DFT results

When ordered ZnS0.5Se0.5 (space group R3m) is calculated with DFT (r2SCAN), the calculated smallest direct gap is 1.889 eV.

When alpha-NaH2N is calculated with DFT (PBEsol), the calculated widest gap near the Fermi level is 1.859 eV and the calculated gap between filled and empty levels is 1.859 eV.